Computed values

Compound  Space group  Case  Functional  Remark  Result
FeIn2  Fmmm  -  LDA (VWN)  -  mean density of states in a window of roughly ±0.4 eV centred on EF 0.804 states/eV per atom; highest spin magnetic moment among all atomic sites 2.024 μ_B
ordered Hf0.5Ti0.5TaNbC3  P3m1  [0001] axis strained uniaxially by -1.2%  GGA-PBEsol  -  mean density of states in a window of roughly ±0.4 eV centred on EF 0.304 states/eV per atom; E(ε) − E(0) 2.255 meV/atom; uniaxial stress σ (positive in tension) -5.475 GPa
W3ZrSe8  P-6m2  -  r²SCAN  -  mean density of states in a window of roughly ±0.4 eV centred on EF 0.146 states/eV per atom
Ti3V2Ge3  P63/mcm  +1.6% uniaxial strain along [0001]  r²SCAN  -  mean density of states in a window of roughly ±0.4 eV centred on EF 0.685 states/eV per atom; E(ε) − E(0) 3.820 meV/atom; uniaxial stress σ (positive in tension) 5.167 GPa
Hg4Cr2As3I3  Pm  -  LDA  -  mean density of states in a window of roughly ±0.4 eV centred on EF 0.242 states/eV per atom; degree of spin polarisation around EF 71.09 %; highest spin magnetic moment among all atomic sites 4.253 μ_B
Fe5CoSe6  P-3m1  -  r²SCAN  doubtful: the cells may be in different spin or electronic states, so their differences needn't come from the stated change  mean density of states in a window of roughly ±0.4 eV centred on EF 1.013 states/eV per atom; degree of spin polarisation around EF -41.50 %; highest spin magnetic moment among all atomic sites 2.985 μ_B
Ta6NbC7  R-3m  +2% biaxial strain in the (0001) plane  GGA-PBEsol  -  mean density of states in a window of roughly ±0.4 eV centred on EF 0.323 states/eV per atom; E(ε) − E(0) 16.97 meV/atom; average in-plane normal stress (+ tensile, − compressive) 12.07 GPa
Hf6NbC4N3  R3m  -1% isotropic strain within the (11-20) plane  r²SCAN  -  mean density of states in a window of roughly ±0.4 eV centred on EF 0.198 states/eV per atom; E(ε) − E(0) 4.282 meV/atom; average in-plane normal stress (+ tensile, − compressive) -5.861 GPa
Mo3HfS8  P-6m2  -  r2SCAN+rVV10  -  mean density of states in a window of roughly ±0.4 eV centred on EF 0.103 states/eV per atom
ordered Hf0.25Ti0.75Si2  Amm2  -  optB88-vdW  -  mean density of states in a window of roughly ±0.4 eV centred on EF 0.293 states/eV per atom
VCo6Ge3Si3  P6mm  -  PW91  -  mean density of states in a window of roughly ±0.4 eV centred on EF 0.732 states/eV per atom; degree of spin polarisation around EF 2.86 %; highest spin magnetic moment among all atomic sites 0.564 μ_B
TaGe  Cmmm  -  PW91  -  mean density of states in a window of roughly ±0.4 eV centred on EF 0.871 states/eV per atom